First-principles data

RPBE + a wind-force scattering model run on CaSi2 in R-3m, jump of one host Si atom into a neighboring Si vacancy, 2.38 Å jump with fractional vector -0.33, 0.33, 0.03, from the 6c Si site whose nearest neighbor is Si at 2.38 Å to an equivalent one (remark: the same calculation in r2SCAN missed its lab check; may be far off, as the crystal has few carriers) finished: wind effective valence times resistivity, K, with the current parallel to the atomic jump (negative sign for a wind force along the electron flow) = -721 micro-ohm cm
r²SCAN with a full core hole run on amorphous In2O3, O atom (of a hydroxyl; neighbours In at 2.10 Å (which has 4 O), In at 2.13 Å (5 O); H at 0.983 Å; 0.98 Å from the defect) at interstitial H (charge +1; as a hydroxyl; nearest metals In at 2.7 Å, In at 2.8 Å, In at 3.1 Å, In at 3.2 Å and In at 3.2 Å), 1 eV broadening, energy scale calibrated to ZnO's measured peak (remark: not checked against measurements; a learned potential made the glass; includes a lasting rearrangement of the glass) finished: O K-edge XAS peak cross-section (1st of 3 peaks) = 0.69 Mb, O K-edge XAS peak cross-section (peak 2 of 3) = 1.49 Mb, O K-edge absorption cross section at the 3rd of 3 peaks = 0.55 Mb
CCSD(T)//ωB97X-D3(BJ) run on vapor-phase conversion of NbCl5 and BH3 into NbHCl4 and BH2Cl by exchange of ligands (remark: not checked against measurements) finished: ΔH of reaction at 298 K = 3.3 kJ/mol
DFT (LDA) run on Ta,N-codoped polar orthorhombic ZrO2 (Pca2₁) with Ta on 12.5% of cation sites and N on 6.25% of anion sites, stress-free, one quasi-random Zr28Ta4O60N4 cell finished: mean static k value at fixed strain = 25.7, clamped static relative permittivity along a (long axis) = 22.3, ε22(0), electronic plus ionic, at fixed strain = 27.4, low-frequency dielectric constant along [001], the polar axis, at constant strain = 27.4